Q: What does HSE06 (partly with r2SCAN force constants) + T-matrix and Boltzmann transport give for a phosphorus-on-aluminum substitution (P$_{\mathrm{Al}}$) in alpha-aluminium oxide (charge +2, no free-carrier scattering, 1e20 defects/cm³, averaged over directions) (remark: the same calculation in r2SCAN missed its lab check on dopants that give free carriers; the defect's scattering is probably a little low)?
A: The lattice thermal conductivity at 300 K (free paths limited by boundaries to 20 nm) is 11.4 W/(m K), the lattice thermal conductivity at 300 K (free paths limited by boundaries to 100 nm) is 18.8 W/(m K) and the lattice thermal conductivity at 300 K (free paths limited by boundaries to 1000 nm) is 28.0 W/(m K).

Q: What does HSE06 (partly with r2SCAN force constants) + T-matrix and Boltzmann transport give for Co on C's site in 3C-SiC (F-43m) (charge +1, Co relaxed off the site, like an interstitial beside a vacancy, no free-carrier scattering) (remark: the same calculation in r2SCAN missed its lab check on dopants that give free carriers; the defect's scattering is probably a little low; may not be converged in the phonon mesh; from a small supercell, whose images affect the defect strongly; rough, as a distortion around the defect is nearly unstable)?
A: The lattice thermal conductivity at 300 K (1e17 defects/cm³) is 538 W/(m K), the lattice thermal conductivity at 300 K (1e18 defects/cm³) is 515 W/(m K), the lattice thermal conductivity at 300 K (1e19 defects/cm³) is 387 W/(m K) and the lattice thermal conductivity at 300 K (1e20 defects/cm³) is 158 W/(m K).

Q: What does HSE06 (partly with r2SCAN force constants) + T-matrix and Boltzmann transport give for P on In's site in bixbyite In2O3 (Ia-3) (C2-symmetric In site, charge +2, no free-carrier scattering, 1e20 defects/cm³) (remark: the same calculation in r2SCAN missed its lab check on dopants that give free carriers)?
A: The lattice thermal conductivity at 300 K (with only the defect's mass change) is 12.3 W/(m K).

Task: estimate the r2SCAN + T-matrix and Boltzmann transport result for a hydrogen-on-nitrogen substitution (H$_{\mathrm{N}}$) in aluminium nitride (charge +2, no free-carrier scattering, 1e20 defects/cm³, averaged over directions) (remark: this method missed its lab check on dopants that give free carriers).
Answer: lattice thermal conductivity at 300 K (with only the defect's mass change) 325 W/(m K)

Task: estimate the PBEsol (partly with r2SCAN force constants) + T-matrix and Boltzmann transport result for a hafnium-on-zinc substitution (Hf$_{\mathrm{Zn}}$) in rhombohedral IGZO (No. 160) (ordered model, charge +2, no free-carrier scattering, 1e20 defects/cm³, averaged over directions) (remark: the same calculation in r2SCAN missed its lab check on dopants that give free carriers; the defect's scattering is probably a little low; the real, disordered material conducts heat much less well).
Answer: lattice thermal conductivity at 300 K (free paths limited by boundaries to 20 nm) 4.67 W/(m K), lattice thermal conductivity at 300 K (free paths limited by boundaries to 100 nm) 7.67 W/(m K) and lattice thermal conductivity at 300 K (free paths limited by boundaries to 1000 nm) 12.6 W/(m K)

Task: estimate the PBEsol (partly with r2SCAN force constants) + T-matrix and Boltzmann transport result for a vacancy on the Mg sublattice of magnesium monoxide (charge -2, no free-carrier scattering, 1e20 defects/cm³) (remark: the same calculation in r2SCAN missed its lab check on dopants that give free carriers; the defect's scattering is probably a little low; the change in the bonds probably reaches beyond the atoms calculated; a lower structure may have been missed; this charge state may not be the stable one).
Answer: lattice thermal conductivity at 300 K (free paths limited by boundaries to 20 nm) 16.4 W/(m K), lattice thermal conductivity at 300 K (free paths limited by boundaries to 100 nm) 25.5 W/(m K) and lattice thermal conductivity at 300 K (free paths limited by boundaries to 1000 nm) 33.9 W/(m K)

Q: What does HSE06 (partly with r2SCAN force constants) + T-matrix and Boltzmann transport give for an antimony-on-gallium substitution (Sb$_{\mathrm{Ga}}$) in β-gallia (No. 12) (octahedral Ga site, charge +2, no free-carrier scattering, 1e20 defects/cm³, axes b < c < a) (remark: the same calculation in r2SCAN missed its lab check on dopants that give free carriers; the defect's scattering is probably a little low)?
A: The lattice thermal conductivity at 300 K (along a) is 11.4 W/(m K), the lattice thermal conductivity at 300 K (along b) is 18.0 W/(m K) and the lattice thermal conductivity at 300 K (perpendicular to a and b) is 15.4 W/(m K).

Q: What does PBEsol (partly with r2SCAN force constants) + T-matrix and Boltzmann transport give for interstitial Si in C (Fd-3m) (neutral, 2 unpaired electrons, 1e20 defects/cm³) (remark: the same calculation in r2SCAN missed its lab check; leaves out scattering by the defect's spin or reorientation; from a small supercell, whose images affect the defect strongly)?
A: The lattice thermal conductivity at 300 K (with only the defect's force-constant change, as if it had no mass) is 678 W/(m K).

Task: estimate the PBEsol (partly with r2SCAN force constants) + T-matrix and Boltzmann transport result for a beryllium-on-aluminum substitution (Be$_{\mathrm{Al}}$) in cubic aluminum monophosphide (charge -1, no free-carrier scattering, 1e20 defects/cm³) (remark: the same calculation in r2SCAN missed its lab check on dopants that give free carriers; the defect's scattering is probably a little low).
Answer: lattice thermal conductivity at 300 K (free paths limited by boundaries to 20 nm) 10.6 W/(m K), lattice thermal conductivity at 300 K (free paths limited by boundaries to 100 nm) 23.4 W/(m K) and lattice thermal conductivity at 300 K (free paths limited by boundaries to 1000 nm) 45.7 W/(m K)

Task: estimate the PBEsol (partly with r2SCAN force constants) + T-matrix and Boltzmann transport result for an arsenic-on-boron substitution (As$_{\mathrm{B}}$) in zinc-blende boron monophosphide (charge +2, no free-carrier scattering, 1e20 defects/cm³) (remark: the same calculation in r2SCAN missed its lab check on dopants that give free carriers; from a small supercell, whose images affect the defect strongly).
Answer: lattice thermal conductivity at 300 K (with only the defect's mass change) 171 W/(m K) and lattice thermal conductivity at 300 K (with only the defect's force-constant change) 342 W/(m K)

Task: estimate the PBEsol (partly with r2SCAN force constants) + T-matrix and Boltzmann transport result for Ta on Ge's site in zinc-blende GeSi (F-43m) (ordered model, charge -1, 2 unpaired electrons, no free-carrier scattering) (remark: the same calculation in r2SCAN missed its lab check on dopants that give free carriers; leaves out scattering by the defect's spin or reorientation; from a small supercell, whose images affect the defect strongly; the real, disordered material conducts heat much less well).
Answer: lattice thermal conductivity at 300 K (1e17 defects/cm³) 107 W/(m K), lattice thermal conductivity at 300 K (1e18 defects/cm³) 97.9 W/(m K), lattice thermal conductivity at 300 K (1e19 defects/cm³) 70.8 W/(m K), lattice thermal conductivity at 300 K (1e20 defects/cm³) 34.6 W/(m K) and lattice thermal conductivity at 300 K (1e21 defects/cm³) 12.1 W/(m K)

Q: What does HSE06 (partly with r2SCAN force constants) + T-matrix and Boltzmann transport give for a tin-on-boron substitution (Sn$_{\mathrm{B}}$) in c-boron nitride (charge +1, no free-carrier scattering, 1e20 defects/cm³) (remark: the same calculation in r2SCAN missed its lab check on dopants that give free carriers; from a small supercell, whose images affect the defect strongly)?
A: The lattice thermal conductivity at 300 K (with only the defect's mass change) is 347 W/(m K).

Task: estimate the r2SCAN + T-matrix and Boltzmann transport result for substitutional gold (Au$_{\mathrm{Si}}$) in elemental silicon (charge -1, no free-carrier scattering, 1e20 defects/cm³) (remark: this method missed its lab check on dopants that give free carriers; rough, as its electronic state depends on the k-points; sensitive to a small gap between the defect's levels).
Answer: lattice thermal conductivity at 300 K (free paths limited by boundaries to 20 nm) 11.8 W/(m K), lattice thermal conductivity at 300 K (free paths limited by boundaries to 100 nm) 20.0 W/(m K) and lattice thermal conductivity at 300 K (free paths limited by boundaries to 1000 nm) 26.1 W/(m K)